Relaxed structures from a DFT study of Au on Ge's site at the Lomer edge dislocation in Ge (Fd-3m)

They can include metastable forms and reference structures, such as a clean host or a free molecule. Learned potentials proposed many of the starting structures, and made any amorphous part.

The defect in the dipole's cell (AuGe559, charge -1), relaxed in r2SCAN:
560
Lattice="19.962 -20.1924 -2.0262 19.9653 20.1924 1.9898 0 0 16.0607" pbc="T T T"
Ge 20.049 -18.036 -0.018
Ge 18.167 -16.555 -0.018
Ge 22.153 -16.588 -0.022
Ge 20.493 -12.265 -0.02
Ge 24.506 -12.259 -0.026
Ge 16.585 -12.218 -0.013
Ge 12.654 -12.1 -0.007
Ge 14.658 -10.774 -0.011
Ge 18.557 -10.795 -0.017
Ge 22.503 -10.809 -0.024
Ge 26.573 -10.83 -0.026
Ge 8.649 -6.777 -0.005
Ge 12.642 -6.776 -0.009
Ge 16.517 -6.611 -0.013
Ge 20.394 -6.484 -0.023
Ge 24.44 -6.414 -0.027
Ge 28.59 -6.258 -0.02
Ge 32.687 -6.325 -0.047
Ge 10.645 -5.477 -0.008
Ge 6.787 -5.268 -0.006
Ge 14.505 -5.267 -0.011
Ge 18.351 -5.054 -0.018
Ge 22.334 -5.018 -0.023
Ge 34.839 -4.964 -0.031
Ge 26.42 -4.896 -0.01
Ge 30.681 -4.768 0.008
Ge 9.397 -1.312 -0.008
Ge 11.889 -1.312 -0.009
Ge 5.64 -0.821 -0.004
Ge 15.642 -0.818 -0.016
Ge 1.611 -0.746 -0.002
Ge 19.667 -0.738 -0.02
Ge 23.692 -0.663 -0.03
Ge 37.502 -0.697 -0.035
Ge 27.724 -0.643 -0.016
Ge 33.402 -0.577 -0.017
Ge 26.256 -3.327 1.934
Ge 19.687 -19.446 1.99
Ge 22.337 -15.152 1.985
Ge 18.356 -15.135 1.989
Ge 20.394 -13.696 1.986
Ge 24.426 -13.729 1.982
Ge 16.512 -13.592 1.993
Ge 10.645 -9.435 2.001
Ge 14.66 -9.431 1.996
Ge 18.561 -9.398 1.99
Ge 22.509 -9.348 1.981
Ge 26.582 -9.317 1.978
Ge 30.617 -9.317 1.975
Ge 8.633 -8.109 2.003
Ge 12.656 -8.108 1.999
Ge 16.585 -7.982 1.994
Ge 20.489 -7.912 1.986
Ge 24.512 -7.888 1.976
Ge 28.596 -7.797 1.974
Ge 10.646 -4.176 2
Ge 6.874 -3.907 2.002
Ge 14.417 -3.907 1.998
Ge 18.16 -3.639 1.99
Ge 22.132 -3.583 1.981
Ge 35.004 -3.501 1.977
Ge 30.685 -3.186 1.968
Ge 8.874 -2.601 2
Ge 12.416 -2.6 1.999
Ge 5.2 -2.22 2.004
Ge 16.088 -2.215 1.993
Ge 20.03 -2.144 1.989
Ge 24.027 -2.067 1.981
Ge 37.179 -2.12 1.972
Au 28.441 -2.049 1.959
Ge 33.034 -2.018 1.978
Ge 8.275 1.975 2.001
Ge 13.009 1.975 1.994
Ge 4.107 2.115 2.005
Ge 17.176 2.118 1.99
Ge 21.192 2.163 1.989
Ge 25.133 2.206 1.995
Ge 36.061 2.211 1.975
Ge 28.821 2.57 1.999
Ge 32.368 2.569 1.987
Ge 10.641 3.246 1.997
Ge 6.304 3.501 2
Ge 14.979 3.5 1.994
Ge 19.091 3.605 1.992
Ge 23.075 3.643 1.989
Ge 26.821 3.883 1.988
Ge 34.37 3.883 1.98
Ge 30.597 4.146 1.988
Ge 8.623 7.841 1.997
Ge 12.672 7.835 1.994
Ge 16.755 7.92 1.992
Ge 20.762 7.922 1.989
Ge 24.668 7.972 1.987
Ge 28.595 8.094 1.987
Ge 10.649 9.348 1.997
Ge 14.691 9.344 1.993
Ge 18.755 9.372 1.991
Ge 22.697 9.394 1.987
Ge 26.592 9.418 1.987
Ge 30.608 9.419 1.984
Ge 24.742 13.579 1.986
Ge 16.844 13.738 1.99
Ge 20.871 13.697 1.989
Ge 22.908 15.132 1.988
Ge 18.933 15.156 1.991
Ge 26.445 -4.858 3.94
Ge 30.679 -4.759 3.943
Ge 27.747 -0.633 3.933
Ge 20.049 -18.036 3.996
Ge 18.168 -16.553 3.996
Ge 22.154 -16.588 3.993
Ge 20.493 -12.265 3.993
Ge 24.506 -12.259 3.988
Ge 16.585 -12.218 4
Ge 12.655 -12.099 4.005
Ge 14.659 -10.773 4.004
Ge 18.557 -10.795 3.997
Ge 22.503 -10.808 3.987
Ge 26.573 -10.829 3.983
Ge 8.65 -6.778 4.011
Ge 12.643 -6.777 4.007
Ge 16.517 -6.613 4.004
Ge 20.397 -6.483 3.992
Ge 24.456 -6.389 3.963
Ge 28.595 -6.253 3.965
Ge 32.686 -6.32 3.995
Ge 10.646 -5.478 4.008
Ge 6.787 -5.269 4.01
Ge 14.506 -5.268 4.005
Ge 18.353 -5.055 3.999
Ge 22.337 -5.013 3.988
Ge 34.839 -4.963 3.982
Ge 9.398 -1.312 4.007
Ge 11.89 -1.311 4.007
Ge 5.64 -0.821 4.012
Ge 15.645 -0.818 4.001
Ge 1.611 -0.746 4.013
Ge 19.674 -0.736 3.999
Ge 23.711 -0.658 3.996
Ge 37.5 -0.696 3.979
Ge 33.397 -0.572 3.973
Ge 7.867 0.557 4.009
Ge 13.418 0.559 4.002
Ge 3.764 0.696 4.013
Ge 17.518 0.7 3.999
Ge 21.555 0.76 4
Ge 25.609 0.839 4.023
Ge 35.616 0.812 3.982
Ge 29.317 1.248 3.994
Ge 31.824 1.271 3.986
Ge 10.644 4.784 4.004
Ge 6.438 4.966 4.007
Ge 14.851 4.963 4.001
Ge 18.914 5.038 3.999
Ge 22.887 5.061 3.996
Ge 26.743 5.251 3.994
Ge 34.466 5.251 3.985
Ge 30.603 5.458 3.99
Ge 8.594 6.319 4.005
Ge 12.695 6.316 4.003
Ge 16.826 6.455 4.001
Ge 20.855 6.497 3.997
Ge 24.734 6.6 3.995
Ge 28.608 6.759 3.993
Ge 32.601 6.759 3.989
Ge 14.694 10.845 4.001
Ge 18.759 10.824 3.999
Ge 22.699 10.79 3.995
Ge 26.595 10.76 3.994
Ge 24.672 12.208 3.994
Ge 16.761 12.274 4
Ge 20.772 12.27 3.997
Ge 12.693 12.368 4.001
Ge 19.128 16.59 3.999
Ge 23.096 16.55 3.996
Ge 21.223 18.036 3.996
Ge 19.685 -19.444 6.004
Ge 22.337 -15.152 6
Ge 18.357 -15.134 6.003
Ge 20.395 -13.695 6
Ge 24.426 -13.729 5.995
Ge 16.512 -13.591 6.007
Ge 10.645 -9.437 6.017
Ge 14.658 -9.436 6.015
Ge 18.56 -9.399 6.005
Ge 22.512 -9.344 5.986
Ge 26.582 -9.318 5.986
Ge 30.614 -9.318 5.987
Ge 8.634 -8.11 6.019
Ge 12.657 -8.109 6.015
Ge 16.584 -7.986 6.012
Ge 20.489 -7.912 6
Ge 24.518 -7.882 5.977
Ge 28.592 -7.792 5.973
Ge 10.645 -4.175 6.015
Ge 6.872 -3.906 6.017
Ge 14.419 -3.905 6.013
Ge 18.169 -3.636 6.005
Ge 22.158 -3.584 5.998
Ge 26.293 -3.464 5.993
Ge 34.955 -3.496 5.989
Ge 30.61 -3.237 5.972
Ge 8.872 -2.6 6.015
Ge 12.416 -2.601 6.014
Ge 5.195 -2.22 6.019
Ge 16.093 -2.217 6.008
Ge 20.045 -2.149 6.003
Ge 24.076 -2.097 5.991
Ge 37.152 -2.114 5.987
Ge 32.979 -1.976 5.988
Ge 28.249 -1.916 5.998
Ge 8.275 1.975 6.016
Ge 13.01 1.975 6.01
Ge 4.107 2.115 6.02
Ge 17.177 2.118 6.006
Ge 21.194 2.167 6.005
Ge 25.114 2.233 6.01
Ge 36.062 2.213 5.987
Ge 28.827 2.577 5.996
Ge 32.368 2.574 5.985
Ge 10.642 3.246 6.012
Ge 6.304 3.501 6.015
Ge 14.98 3.5 6.01
Ge 19.092 3.606 6.008
Ge 23.064 3.662 6.016
Ge 26.826 3.887 6.002
Ge 34.371 3.886 5.991
Ge 30.598 4.154 5.995
Ge 8.623 7.842 6.011
Ge 12.672 7.836 6.01
Ge 16.755 7.92 6.009
Ge 20.761 7.924 6.004
Ge 24.667 7.975 6.001
Ge 28.596 8.093 5.999
Ge 10.649 9.35 6.008
Ge 14.69 9.345 6.01
Ge 18.755 9.373 6.007
Ge 22.696 9.396 6.003
Ge 26.594 9.418 6.003
Ge 30.609 9.419 5.999
Ge 24.743 13.579 6.002
Ge 16.844 13.738 6.011
Ge 20.871 13.697 6.006
Ge 22.908 15.132 6.003
Ge 18.933 15.156 6.006
Ge 20.05 -18.035 8.012
Ge 18.17 -16.551 8.012
Ge 22.154 -16.587 8.008
Ge 20.494 -12.263 8.005
Ge 24.506 -12.259 8.001
Ge 16.583 -12.22 8.016
Ge 12.65 -12.108 8.029
Ge 14.655 -10.778 8.025
Ge 18.556 -10.795 8.013
Ge 22.505 -10.806 7.998
Ge 26.573 -10.83 7.996
Ge 8.648 -6.777 8.025
Ge 12.641 -6.776 8.022
Ge 16.517 -6.611 8.018
Ge 20.395 -6.486 8.008
Ge 24.433 -6.437 7.998
Ge 28.566 -6.294 7.995
Ge 32.664 -6.309 7.996
Ge 10.644 -5.477 8.023
Ge 6.784 -5.268 8.025
Ge 14.505 -5.268 8.02
Ge 18.352 -5.057 8.013
Ge 22.335 -5.025 8.003
Ge 34.822 -4.957 7.996
Ge 26.405 -4.944 7.991
Ge 30.618 -4.766 7.987
Ge 9.398 -1.311 8.022
Ge 11.89 -1.312 8.021
Ge 5.638 -0.821 8.027
Ge 15.648 -0.819 8.015
Ge 1.607 -0.746 8.028
Ge 19.682 -0.742 8.012
Ge 23.721 -0.691 8.005
Ge 37.495 -0.694 7.994
Ge 27.81 -0.555 8.018
Ge 33.389 -0.56 7.996
Ge 7.865 0.557 8.024
Ge 13.42 0.558 8.017
Ge 3.762 0.696 8.027
Ge 17.523 0.698 8.013
Ge 21.566 0.753 8.008
Ge 25.59 0.834 8.01
Ge 35.616 0.819 7.997
Ge 29.353 1.303 8.013
Ge 31.846 1.301 8.005
Ge 10.643 4.784 8.019
Ge 6.437 4.966 8.022
Ge 14.851 4.963 8.017
Ge 18.915 5.039 8.015
Ge 22.88 5.074 8.018
Ge 26.745 5.257 8.007
Ge 34.467 5.252 7.998
Ge 30.608 5.461 8.004
Ge 8.593 6.319 8.018
Ge 12.694 6.316 8.017
Ge 16.826 6.456 8.018
Ge 20.85 6.505 8.017
Ge 24.734 6.604 8.01
Ge 28.612 6.762 8.009
Ge 32.604 6.762 8.004
Ge 14.695 10.842 8.022
Ge 18.758 10.823 8.016
Ge 22.7 10.789 8.012
Ge 26.596 10.758 8.01
Ge 24.673 12.207 8.01
Ge 16.761 12.272 8.017
Ge 20.772 12.269 8.013
Ge 12.693 12.359 8.019
Ge 19.107 16.592 8.014
Ge 23.088 16.551 8.011
Ge 21.21 18.037 8.011
Ge 19.685 -19.445 10.019
Ge 22.337 -15.151 10.016
Ge 18.357 -15.133 10.02
Ge 20.396 -13.693 10.015
Ge 24.427 -13.727 10.011
Ge 16.512 -13.591 10.027
Ge 10.644 -9.435 10.033
Ge 14.659 -9.432 10.029
Ge 18.559 -9.399 10.021
Ge 22.502 -9.36 10.01
Ge 26.575 -9.331 10.008
Ge 30.61 -9.326 10.006
Ge 8.632 -8.109 10.033
Ge 12.655 -8.108 10.03
Ge 16.583 -7.984 10.026
Ge 20.486 -7.916 10.016
Ge 24.502 -7.911 10.005
Ge 28.587 -7.813 10.005
Ge 10.644 -4.175 10.03
Ge 6.871 -3.906 10.032
Ge 14.419 -3.905 10.027
Ge 18.17 -3.638 10.02
Ge 22.155 -3.594 10.013
Ge 26.276 -3.489 10.002
Ge 34.951 -3.497 10.006
Ge 30.613 -3.242 10.007
Ge 8.872 -2.599 10.03
Ge 12.416 -2.601 10.029
Ge 5.193 -2.22 10.034
Ge 16.094 -2.218 10.023
Ge 20.047 -2.151 10.019
Ge 24.072 -2.106 10.012
Ge 37.15 -2.113 10.002
Ge 28.245 -1.963 10.008
Ge 32.98 -1.972 10.006
Ge 8.274 1.975 10.031
Ge 13.011 1.974 10.024
Ge 4.107 2.115 10.034
Ge 17.18 2.117 10.02
Ge 21.201 2.157 10.016
Ge 25.136 2.225 10.014
Ge 36.063 2.216 10.004
Ge 28.836 2.601 10.015
Ge 32.377 2.588 10.015
Ge 10.642 3.245 10.027
Ge 6.303 3.501 10.03
Ge 14.982 3.499 10.024
Ge 19.098 3.603 10.02
Ge 23.072 3.651 10.019
Ge 26.829 3.897 10.018
Ge 34.379 3.895 10.01
Ge 30.61 4.169 10.02
Ge 8.622 7.84 10.025
Ge 12.67 7.836 10.024
Ge 16.754 7.919 10.026
Ge 20.758 7.929 10.022
Ge 24.67 7.973 10.02
Ge 28.598 8.09 10.019
Ge 10.646 9.349 10.021
Ge 14.69 9.342 10.027
Ge 18.752 9.376 10.024
Ge 22.698 9.394 10.02
Ge 26.596 9.417 10.02
Ge 30.609 9.418 10.017
Ge 24.739 13.58 10.017
Ge 16.831 13.74 10.024
Ge 20.864 13.698 10.021
Ge 22.903 15.132 10.018
Ge 18.923 15.157 10.02
Ge 20.049 -18.036 12.027
Ge 18.169 -16.552 12.028
Ge 22.153 -16.587 12.023
Ge 20.492 -12.267 12.026
Ge 24.505 -12.26 12.021
Ge 16.585 -12.218 12.034
Ge 12.654 -12.099 12.043
Ge 14.658 -10.774 12.037
Ge 18.557 -10.795 12.029
Ge 22.502 -10.812 12.021
Ge 26.573 -10.832 12.02
Ge 8.648 -6.777 12.041
Ge 12.641 -6.776 12.036
Ge 16.516 -6.611 12.032
Ge 20.394 -6.487 12.023
Ge 24.429 -6.443 12.012
Ge 28.564 -6.297 12.015
Ge 32.664 -6.31 12.017
Ge 10.643 -5.477 12.038
Ge 6.784 -5.268 12.04
Ge 14.504 -5.268 12.035
Ge 18.351 -5.057 12.028
Ge 22.334 -5.027 12.023
Ge 34.821 -4.957 12.015
Ge 26.4 -4.95 12.008
Ge 30.617 -4.768 12.022
Ge 9.398 -1.311 12.037
Ge 11.89 -1.311 12.036
Ge 5.637 -0.821 12.041
Ge 15.648 -0.819 12.029
Ge 1.607 -0.746 12.043
Ge 19.68 -0.742 12.026
Ge 23.718 -0.693 12.022
Ge 37.495 -0.695 12.01
Ge 27.808 -0.556 12
Ge 33.39 -0.562 12.018
Ge 7.865 0.557 12.039
Ge 13.419 0.558 12.032
Ge 3.762 0.696 12.042
Ge 17.523 0.698 12.027
Ge 21.564 0.753 12.025
Ge 25.589 0.831 12.02
Ge 35.617 0.819 12.012
Ge 29.355 1.298 12.019
Ge 31.849 1.3 12.024
Ge 10.643 4.783 12.033
Ge 6.437 4.966 12.037
Ge 14.85 4.962 12.031
Ge 18.915 5.036 12.026
Ge 22.884 5.068 12.023
Ge 26.747 5.252 12.029
Ge 34.467 5.25 12.023
Ge 30.6 5.447 12.041
Ge 8.593 6.319 12.034
Ge 12.693 6.315 12.032
Ge 16.828 6.451 12.03
Ge 20.852 6.5 12.026
Ge 24.736 6.6 12.029
Ge 28.612 6.759 12.031
Ge 32.599 6.753 12.032
Ge 14.687 10.848 12.032
Ge 18.754 10.826 12.031
Ge 22.697 10.791 12.026
Ge 26.595 10.76 12.026
Ge 24.67 12.208 12.024
Ge 16.755 12.275 12.032
Ge 20.768 12.27 12.027
Ge 12.677 12.37 12.032
Ge 19.104 16.591 12.029
Ge 23.086 16.55 12.026
Ge 21.208 18.037 12.026
Ge 19.688 -19.446 14.035
Ge 22.337 -15.153 14.032
Ge 18.356 -15.135 14.036
Ge 20.394 -13.696 14.033
Ge 24.426 -13.729 14.028
Ge 16.512 -13.592 14.041
Ge 10.645 -9.435 14.048
Ge 14.66 -9.431 14.043
Ge 18.56 -9.399 14.037
Ge 22.506 -9.354 14.029
Ge 26.581 -9.322 14.028
Ge 30.613 -9.321 14.024
Ge 8.632 -8.109 14.048
Ge 12.656 -8.108 14.044
Ge 16.585 -7.983 14.04
Ge 20.488 -7.914 14.032
Ge 24.509 -7.898 14.028
Ge 28.591 -7.797 14.037
Ge 10.644 -4.175 14.045
Ge 6.871 -3.906 14.047
Ge 14.418 -3.905 14.042
Ge 18.167 -3.637 14.034
Ge 22.154 -3.587 14.027
Ge 26.279 -3.486 14.008
Ge 34.955 -3.497 14.024
Ge 30.612 -3.247 14.043
Ge 8.872 -2.6 14.045
Ge 12.415 -2.601 14.044
Ge 5.194 -2.22 14.049
Ge 16.092 -2.217 14.038
Ge 20.043 -2.149 14.035
Ge 24.071 -2.099 14.034
Ge 37.152 -2.114 14.018
Ge 32.98 -1.977 14.026
Ge 28.241 -1.947 14.008
Ge 8.274 1.975 14.046
Ge 13.009 1.975 14.039
Ge 4.107 2.116 14.05
Ge 17.175 2.117 14.034
Ge 21.19 2.165 14.029
Ge 25.123 2.227 14.022
Ge 36.062 2.212 14.022
Ge 28.82 2.547 14.047
Ge 32.37 2.566 14.049
Ge 10.64 3.246 14.042
Ge 6.303 3.502 14.045
Ge 14.979 3.5 14.038
Ge 19.09 3.606 14.034
Ge 23.065 3.654 14.028
Ge 26.833 3.881 14.041
Ge 34.371 3.885 14.031
Ge 8.622 7.838 14.043
Ge 12.67 7.834 14.04
Ge 16.756 7.916 14.035
Ge 20.762 7.922 14.035
Ge 24.668 7.974 14.035
Ge 28.596 8.094 14.035
Ge 10.646 9.347 14.043
Ge 14.691 9.339 14.035
Ge 18.755 9.371 14.036
Ge 22.697 9.394 14.033
Ge 26.593 9.419 14.033
Ge 30.608 9.42 14.031
Ge 24.739 13.58 14.031
Ge 16.831 13.74 14.039
Ge 20.864 13.698 14.036
Ge 22.902 15.132 14.033
Ge 18.923 15.157 14.036
Ge 30.593 4.136 14.055
Ge 13.416 0.559 16.047
Ge 17.515 0.7 16.042
Ge 21.544 0.762 16.035
Ge 25.589 0.834 16.025
Ge 35.618 0.811 16.028
Ge 10.643 4.783 16.05
Ge 14.851 4.962 16.046
Ge 18.914 5.037 16.043
Ge 22.887 5.059 16.042
Ge 26.744 5.25 16.044
Ge 34.466 5.25 16.036
Ge 30.601 5.457 16.047
Ge 12.694 6.315 16.048
Ge 16.826 6.454 16.046
Ge 20.855 6.496 16.043
Ge 24.734 6.599 16.04
Ge 28.607 6.76 16.042
Ge 32.601 6.757 16.038
Ge 14.696 10.838 16.04
Ge 18.759 10.822 16.043
Ge 22.699 10.789 16.04
Ge 26.595 10.76 16.04
Ge 24.671 12.208 16.039
Ge 16.761 12.271 16.045
Ge 20.772 12.269 16.042
Ge 12.694 12.354 16.043
Ge 19.107 16.591 16.044
Ge 23.087 16.551 16.041
Ge 21.21 18.037 16.041
Ge 7.866 0.558 16.054
Ge 3.765 0.696 16.058
Ge 29.318 1.23 16.08
Ge 31.832 1.264 16.052
Ge 6.437 4.965 16.053
Ge 8.593 6.319 16.051
